According to HSE06 (partly with r2SCAN force constants) + T-matrix and Boltzmann transport, a substitutional Mg impurity at the Ge site in zinc-blende GeSi (ordered model, charge -2, no free-carrier scattering, 1e20 defects/cm³, 300 K, relaxation-time approximation) (remark: the same calculation in r2SCAN missed its lab check on dopants that give free carriers; the change in the bonds probably reaches beyond the atoms calculated; the real, disordered material conducts heat much less well) has a cut-off frequency below which phonon modes account for 50% of the lattice heat conduction of 1.5 THz and a phonon mean free path at 50% cumulative thermal conductivity of 730 nm.
According to r2SCAN + T-matrix and Boltzmann transport, oxygen vacancies in α-gallia (neutral, 1e20 defects/cm³, 300 K, relaxation-time approximation) (remark: this method missed its lab check; may not be converged in the phonon mesh; the change in the bonds probably reaches beyond the atoms calculated; a lower structure may have been missed; this charge state may not be the stable one) has a cut-off frequency below which phonon modes account for 50% of the lattice heat conduction of 2.6 THz and a phonon mean free path at 50% cumulative thermal conductivity of 50 nm.
According to PBEsol (partly with r2SCAN force constants) + T-matrix and Boltzmann transport, S on O's site in monoclinic HfO2 (space group P21/c) (threefold O site, neutral, S relaxed off the site, 1e20 defects/cm³, 300 K, relaxation-time approximation) (remark: the same calculation in r2SCAN missed its lab check; the host's anharmonic force constants fit less well than usual) has a cut-off frequency below which phonon modes account for 50% of the lattice heat conduction of 2.1 THz and a phonon mean free path at 50% cumulative thermal conductivity of 42 nm.
At the HSE06 (partly with r2SCAN force constants) + T-matrix and Boltzmann transport level, a substitutional Er impurity at the Ga site in wurtzite gallium(III) nitride (neutral, 1e20 defects/cm³, 300 K, relaxation-time approximation) (remark: the same calculation in r2SCAN missed its lab check; from a small supercell, whose images affect the defect strongly) shows a cut-off frequency below which phonon modes account for 50% of the lattice heat conduction of 2.5 THz and a phonon mean free path at 50% cumulative thermal conductivity of 140 nm.
At the HSE06 (partly with r2SCAN force constants) + T-matrix and Boltzmann transport level, a substitutional Ge impurity at the Be site in bromellite (beryllia) (charge +2, no free-carrier scattering, 1e20 defects/cm³, 300 K, relaxation-time approximation) (remark: the same calculation in r2SCAN missed its lab check on dopants that give free carriers; the defect's scattering is probably a little low) shows a cut-off frequency below which phonon modes account for 50% of the lattice heat conduction of 10 THz and a phonon mean free path at 50% cumulative thermal conductivity of 41 nm.
At the r2SCAN + T-matrix and Boltzmann transport level, N on O's site in α-Al2O3 (space group R-3c) (charge +5, N relaxed off the site, like an interstitial beside a vacancy, no free-carrier scattering, 1e20 defects/cm³, 300 K, relaxation-time approximation) (remark: this method missed its lab check on dopants that give free carriers; the defect's scattering is probably a little low) shows a cut-off frequency below which phonon modes account for 50% of the lattice heat conduction of 3.5 THz and a phonon mean free path at 50% cumulative thermal conductivity of 77 nm.
According to PBEsol (partly with r2SCAN force constants) + T-matrix and Boltzmann transport, As on B's site in zinc-blende BP (space group F-43m) (charge +2, no free-carrier scattering, 1e20 defects/cm³, 300 K, relaxation-time approximation) (remark: the same calculation in r2SCAN missed its lab check on dopants that give free carriers; from a small supercell, whose images affect the defect strongly) has a cut-off frequency below which phonon modes account for 50% of the lattice heat conduction of 3.3 THz and a phonon mean free path at 50% cumulative thermal conductivity of 390 nm.
According to r2SCAN + T-matrix and Boltzmann transport, Ge on Al's site in AlSb (space group F-43m) (charge +1, no free-carrier scattering, 1e20 defects/cm³, 300 K, relaxation-time approximation) (remark: this method missed its lab check on dopants that give free carriers; the defect's scattering is probably a little low) has a cut-off frequency below which phonon modes account for 50% of the lattice heat conduction of 1.5 THz and a phonon mean free path at 50% cumulative thermal conductivity of 230 nm.
At the HSE06 (partly with r2SCAN force constants) + T-matrix and Boltzmann transport level, a substitutional Sc impurity at the C site in β-silicon carbide (charge +3, Sc relaxed off the site, like an interstitial beside a vacancy, no free-carrier scattering, 1e20 defects/cm³, 300 K, relaxation-time approximation) (remark: the same calculation in r2SCAN missed its lab check on dopants that give free carriers; the defect's scattering is probably a little low; from a small supercell, whose images affect the defect strongly; rough, as an atom is too loosely held to be harmonic) shows a cut-off frequency below which phonon modes account for 50% of the lattice heat conduction of 3.1 THz and a phonon mean free path at 50% cumulative thermal conductivity of 470 nm.
According to r2SCAN + T-matrix and Boltzmann transport, a substitutional O impurity at the P site in cubic indium(III) phosphide (space group F-43m) (charge +1, no free-carrier scattering, 1e20 defects/cm³, 300 K, relaxation-time approximation) (remark: this method missed its lab check on dopants that give free carriers; the defect's scattering is probably a little low; the change in the bonds probably reaches beyond the atoms calculated) has a cut-off frequency below which phonon modes account for 50% of the lattice heat conduction of 1.3 THz and a phonon mean free path at 50% cumulative thermal conductivity of 510 nm.
According to HSE06 (partly with r2SCAN force constants) + T-matrix and Boltzmann transport, interstitial N in C (space group Fd-3m) (neutral, 1 unpaired electron, 1e20 defects/cm³, 300 K, relaxation-time approximation) (remark: the same calculation in r2SCAN missed its lab check; leaves out scattering by the defect's spin or reorientation; from a small supercell, whose images affect the defect strongly) has a cut-off frequency below which phonon modes account for 50% of the lattice heat conduction of 6.0 THz and a phonon mean free path at 50% cumulative thermal conductivity of 2000 nm.
According to HSE06 (partly with r2SCAN force constants) + T-matrix and Boltzmann transport, substitutional F in diamond cubic silicon (space group Fd-3m) (neutral, 1 unpaired electron, F relaxed off the site, like an interstitial beside a vacancy, 1e20 defects/cm³, 300 K, relaxation-time approximation) (remark: the same calculation in r2SCAN missed its lab check; leaves out scattering by the defect's spin or reorientation; rough, as its spin state depends on the k-points; rough, as an atom is too loosely held to be harmonic) has a cut-off frequency below which phonon modes account for 50% of the lattice heat conduction of 1.1 THz and a phonon mean free path at 50% cumulative thermal conductivity of 1800 nm.
At the PBEsol (partly with r2SCAN force constants) + T-matrix and Boltzmann transport level, a substitutional Sn impurity at the B site in c-boron nitride (charge +1, no free-carrier scattering, 1e20 defects/cm³, 300 K, relaxation-time approximation) (remark: the same calculation in r2SCAN missed its lab check on dopants that give free carriers; the defect's scattering is probably a little low; from a small supercell, whose images affect the defect strongly) shows a cut-off frequency below which phonon modes account for 50% of the lattice heat conduction of 12 THz and a phonon mean free path at 50% cumulative thermal conductivity of 82 nm.
At the HSE06 (partly with r2SCAN force constants) + T-matrix and Boltzmann transport level, H in an interstitial position in w-aluminum nitride (charge +1, no free-carrier scattering, 1e20 defects/cm³, 300 K, relaxation-time approximation) (remark: the same calculation in r2SCAN missed its lab check on dopants that give free carriers; the defect's scattering is probably a little low; rough, as an atom is too loosely held to be harmonic) shows a cut-off frequency below which phonon modes account for 50% of the lattice heat conduction of 5.7 THz and a phonon mean free path at 50% cumulative thermal conductivity of 110 nm.
According to PBEsol (partly with r2SCAN force constants) + T-matrix and Boltzmann transport, substitutional Re in diamond-cubic germanium (charge -1, no free-carrier scattering, 1e20 defects/cm³, 300 K, relaxation-time approximation) (remark: the same calculation in r2SCAN missed its lab check on dopants that give free carriers; the host's gap nearly or wholly closes in this functional) has a cut-off frequency below which phonon modes account for 50% of the lattice heat conduction of 0.93 THz and a phonon mean free path at 50% cumulative thermal conductivity of 810 nm.
According to HSE06 (partly with r2SCAN force constants) + T-matrix and Boltzmann transport, Zn on Al's site in zinc-blende AlAs (space group F-43m) (charge -1, no free-carrier scattering, 1e20 defects/cm³, 300 K, relaxation-time approximation) (remark: the same calculation in r2SCAN missed its lab check on dopants that give free carriers; the defect's scattering is probably a little low) has a cut-off frequency below which phonon modes account for 50% of the lattice heat conduction of 1.8 THz and a phonon mean free path at 50% cumulative thermal conductivity of 290 nm.
According to r2SCAN + T-matrix and Boltzmann transport, P in an interstitial position in cubic gallium(III) arsenide (charge +1, no free-carrier scattering, 1e20 defects/cm³, 300 K, relaxation-time approximation) (remark: this method missed its lab check on dopants that give free carriers; the defect's scattering is probably a little low) has a cut-off frequency below which phonon modes account for 50% of the lattice heat conduction of 2.1 THz and a phonon mean free path at 50% cumulative thermal conductivity of 66 nm.
According to r2SCAN + T-matrix and Boltzmann transport, oxygen vacancies in m-zirconium oxide (fourfold O site, charge +2, no free-carrier scattering, 1e20 defects/cm³, 300 K, relaxation-time approximation) (remark: this method missed its lab check on dopants that give free carriers; the defect's scattering is probably a little low; the host's anharmonic force constants fit less well than usual; a lower structure may have been missed; this charge state may not be the stable one) has a cut-off frequency below which phonon modes account for 50% of the lattice heat conduction of 2.6 THz and a phonon mean free path at 50% cumulative thermal conductivity of 25 nm.
According to r2SCAN + T-matrix and Boltzmann transport, a substitutional Ni impurity at the Sn site in rutile stannic oxide (space group P42/mnm) (neutral, 1e20 defects/cm³, 300 K, relaxation-time approximation) (remark: this method missed its lab check) has a cut-off frequency below which phonon modes account for 50% of the lattice heat conduction of 2.7 THz and a phonon mean free path at 50% cumulative thermal conductivity of 91 nm.
According to HSE06 (partly with r2SCAN force constants) + T-matrix and Boltzmann transport, Ta on Si's site in beta-Si3N4 (space group P63/m) (charge +1, no free-carrier scattering, 1e20 defects/cm³, 300 K, relaxation-time approximation) (remark: the same calculation in r2SCAN missed its lab check on dopants that give free carriers; the defect's scattering is probably a little low; this method makes the pure crystal's conductivity far too high) has a cut-off frequency below which phonon modes account for 50% of the lattice heat conduction of 6.1 THz and a phonon mean free path at 50% cumulative thermal conductivity of 37 nm.
At the r2SCAN + T-matrix and Boltzmann transport level, a substitutional Li impurity at the Mg site in B1 magnesia (charge -1, no free-carrier scattering, 1e20 defects/cm³, 300 K, relaxation-time approximation) (remark: this method missed its lab check on dopants that give free carriers; the defect's scattering is probably a little low) shows a cut-off frequency below which phonon modes account for 50% of the lattice heat conduction of 6.2 THz and a phonon mean free path at 50% cumulative thermal conductivity of 39 nm.
According to PBEsol (partly with r2SCAN force constants) + T-matrix and Boltzmann transport, Ge on Zn's site in wurtzite ZnO (space group P63mc) (charge +2, no free-carrier scattering, 1e20 defects/cm³, 300 K, relaxation-time approximation) (remark: the same calculation in r2SCAN missed its lab check on dopants that give free carriers; the defect's scattering is probably a little low) has a cut-off frequency below which phonon modes account for 50% of the lattice heat conduction of 1.8 THz and a phonon mean free path at 50% cumulative thermal conductivity of 140 nm.
According to PBEsol (partly with r2SCAN force constants) + T-matrix and Boltzmann transport, a substitutional Al impurity at the Zn site in ZnInGaO4 (indium gallium zinc oxide) (space group R3m) (ordered model, charge +1, no free-carrier scattering, 1e20 defects/cm³, 300 K, relaxation-time approximation) (remark: the same calculation in r2SCAN missed its lab check on dopants that give free carriers; the defect's scattering is probably a little low; the real, disordered material conducts heat much less well) has a cut-off frequency below which phonon modes account for 50% of the lattice heat conduction of 1.6 THz and a phonon mean free path at 50% cumulative thermal conductivity of 220 nm.
According to HSE06 (partly with r2SCAN force constants) + T-matrix and Boltzmann transport, a substitutional In impurity at the Ga site in 3C-gallium(III) phosphide (neutral, 1e20 defects/cm³, 300 K, relaxation-time approximation) (remark: the same calculation in r2SCAN missed its lab check) has a cut-off frequency below which phonon modes account for 50% of the lattice heat conduction of 1.7 THz and a phonon mean free path at 50% cumulative thermal conductivity of 610 nm.